{"formula": "La3N2", "sg": "P-3m1", "xc": "r2SCAN+rVV10", "La 5d electron count per atom (filled states)": 1.7, "EF-referenced center of mass of the occupied La 5d partial DOS [eV]": -2.30, "La 4f electron count per atom (filled states)": 0.2, "EF-referenced center of mass of the occupied La 4f partial DOS [eV]": -2.45, "N 2p electron count per atom (filled states)": 3.9, "EF-referenced center of mass of the occupied N 2p partial DOS [eV]": -3.20}
{"formula": "AgCo2Te4", "sg": "Fd-3m", "xc": "r²SCAN", "Te 5p electron count per atom (filled states)": 4.3, "EF-referenced center of mass of the occupied Te 5p partial DOS [eV]": -3.42}
{"formula": "Ag6NpCl12", "sg": "R-3", "xc": "r2SCAN+U", "Ag 4d electron count per atom (filled states)": 9.8, "EF-referenced center of mass of the occupied Ag 4d partial DOS [eV]": -2.62, "Np 6d electron count per atom (filled states)": 2.1, "Np 5f electron count per atom (filled states)": 3.8, "EF-referenced center of mass of the occupied Np 5f partial DOS [eV]": -1.88, "Cl 3p electron count per atom (filled states)": 5.4}
{"formula": "SrPbAc2O6", "sg": "R3", "xc": "r²SCAN", "Pb 6s electron count per atom (filled states)": 0.9, "barycentre of the filled part of the Pb 6s band referenced to the valence band edge Ev [eV]": -6.32, "Pb 6p electron count per atom (filled states)": 0.9, "barycentre of the filled part of the Pb 6p band referenced to the valence band edge Ev [eV]": -2.78, "Ac 6d electron count per atom (filled states)": 1.1, "barycentre of the filled part of the Ac 6d band referenced to the valence band edge Ev [eV]": -1.76}